DFT results

r2SCAN with HSE06 band edges predicts that Fe on Si's site in Si2CN4 (Aea2) (remark: this method missed its lab check) has a q_max (stable charge states) of 1 e and a minimum stable charge state of -2 e.
r2SCAN with HSE06 band edges gives nickel at an interstitial site in rhombohedral LaAlO3 (remark: a lower state may be missing; a further charge may be stable; the carriers may be the host's own; a charge may not be stable) a q_max (stable charge states) of 3 e.
DD-RSH-CAM predicts that a substitutional erbium impurity at the cadmium site in wurtzite CdSe (remark: a further charge may be stable; this method missed its lab check) has a q_max (stable charge states) of 1 e and a minimum stable charge state of 0.00 e.
DD-RSH-CAM predicts that a substitutional rhodium impurity at the beryllium site in wurtzite BeO (P6_3mc, hexagonal) (remark: the carriers may be the host's own; a charge may not be stable; a further charge may be stable) has a q_max (stable charge states) of 3 e.
HSE06 gives Si on In's site in InAlP2 (P-4m2) (remark: this method missed its lab check) a q_max (stable charge states) of 1 e and a minimum stable charge state of 0.00 e.